ordered Cd0.25Hg0.5Zn0.25S (Cm, no. 8) was studied in DFT-HSE06, where its shortest Cd–X distance (X in the first shell) equals 2.522 Å and its maximum first-shell bond length around cadmium equals 2.545 Å.

Within DFT-r2SCAN, PbCdSn2Se4 (P2/m, no. 10) is found to have a shortest Cd–X distance (X in the first shell) of 2.925 Å and a maximum first-shell bond length around cadmium of 2.926 Å.

ordered Mg0.25Cd0.25Zn0.5S (Cm, no. 8) was studied in DFT-r2SCAN, where its shortest Cd–X distance (X in the first shell) equals 2.518 Å and its maximum first-shell bond length around cadmium equals 2.534 Å.

ordered Cd0.75Hg0.25SnS (Cm, no. 8) was studied in DFT-PBEsol, where its shortest Cd–X distance (X in the first shell) equals 2.699 Å and its maximum first-shell bond length around cadmium equals 3.453 Å.